Simulation summary

Formula & Symmetry & System & experimental value & Theory & Remark & Formation energy [eV per atom] \\
\hline
cubic SnInNb$_6$ & Pm$\bar{3}$, #200 & - & - & GGA-PBEsol & - & -0.12 \\
trigonal YLaO$_3$ & P3m1, #156 & - & - & r²SCAN & - & -3.79 \\
orthorhombic VZrSi$_2$ & Pmmm, #47 & - & - & GGA-PBEsol & - & -0.41 \\
orthorhombic FeNa$_5$O$_4$ & Pmmn, #59 & - & - & PBE+U & - & -1.66 \\
moganite (SiO$_2$) & C2/c, #15 & - & SiO2 (phase not stated): formation enthalpy = -910.9 kJ/mol, or -3.147 eV/atom (298.15 K, solid) & r²SCAN & doubtful: it includes the strain energy of another functional's geometry & -3.05 \\
rhombohedral ordered Mg$_{0.6}$Zn$_{0.4}$O & R$\bar{3}$m, #166 & - & - & r²SCAN & doubtful: it includes the strain energy of another functional's geometry & -2.40 \\
orthorhombic Os$_2$B$_3$C & Pmn2$_1$, #31 & - & - & r2SCAN+rVV10 & doubtful: it includes the strain energy of another functional's geometry & 0.20 \\
tetragonal SnTiPb$_2$O$_6$ & P4/mmm, #123 & - & - & GGA-PBE & - & -1.79 \\
hexagonal ordered In$_{0.5}$Ga$_{0.5}$Se$_{0.5}$Te$_{0.5}$ & P$\bar{6}$m2, #187 & - & - & SevenNet-0+D3(BJ) (machine-learned potential) & - & -0.36 \\
Mg3CdF8 & Amm2 & - & - & GGA-PBEsol & - & -3.18 \\
Pt3Zn3Sb2 & Pmm2 & - & - & GGA-PBEsol & - & -0.18 \\
cubic MnSe & F$\bar{4}$3m, #216 & moments aligned ferromagnetically & MnSe (Fm-3m): formation enthalpy = -154.9 kJ/mol, or -0.8027 eV/atom & AM05 & doubtful: it includes the strain energy of another functional's geometry & -0.06 \\